Calculations on one impact of a neutral 25 eV H atom on bare non-crystalline Al2O3 (normal incidence, aimed 0.1 Å from the highest Al atom, along a line passing 0.10 Å from Al 0.5 Å below the top and 1.69 Å from O at the top, slab at 0 K) with r2SCAN molecular dynamics (remark: one trajectory, not a mean; a learned potential made the glass) yield a largest depth attained by H along the inward normal from the uppermost host atom (negative above it) of -0.17 Å, a projectile–Al distance of closest approach of 0.69 Å, a projectile–O distance of closest approach of 1.71 Å, a maximum Al recoil energy in the slab of 3.00 eV and a maximum O recoil energy in the slab of 0.44 eV.